Ag2Fe3NiPt6 (#12) | GGA-PBE | mean distance from Ni to its 12 nearest neighbours: 2.716 Å | mean distance from Ag to its 12 nearest neighbours: 2.787 Å
Be3SSe2TeZn (#8), (010) surface plane, d_slab = 3.8 Å | GGA-PBEsol | electron affinity: 3.83 eV
GaN3Sc2 (#164), (10-10) surface plane, d_slab = 5.4 Å | rev-vdW-DF2 (remark: doubtful: it includes the strain energy of another functional's geometry) | surface energy: 2.33 J/m²
CuPbO2 (P4mm), sheet, 4 layers | LDA | calculated band gap: 0.00 eV